Computed values

Q: What does DFT-LDA give for the silver lead bromide AgPbBr3 (space group Pm) (biaxially strained by +2.4% in the (001) plane)?
A: The calculated smallest direct gap is 1.909 eV.

Task: estimate the WC result for Zr2SeS (space group Imma).
Answer: calculated band gap 0.00 eV

Task: estimate the HSEsol+SOC result for SbGeSi6 (space group R3).
Answer: calculated band gap 0.00 eV

Task: estimate the PET-MAD-S 1.6 (machine-learned potential) result for InGaAl2Sb2As2 (space group Cm) (ε = +3.6% along [010], all other strain components zero).
Answer: lowest optical phonon at the zone centre (negative if imaginary) 45.21 cm⁻¹

Task: estimate the r²SCAN result for Pb3Sn2S4Se (space group R3m) (remark: doubtful: the gap is so narrow that the bands may be inverted).
Answer: hole mass (harmonic mean over directions) 0.085 m_e

Task: estimate the GGA-PBEsol result for Ti2MoAu (space group P4/mmm).
Answer: elastic Debye temperature 289.5 K

Task: estimate the GGA-PBEsol result for BaTe (space group Pm-3m) (at 6 GPa) (remark: without LO-TO splitting).
Answer: highest zone-center phonon frequency 101 cm⁻¹

Task: estimate the r²SCAN result for the yttrium gold nickel germanide YAuNiGe2 (space group I-4m2).
Answer: formation energy -0.56 eV per atom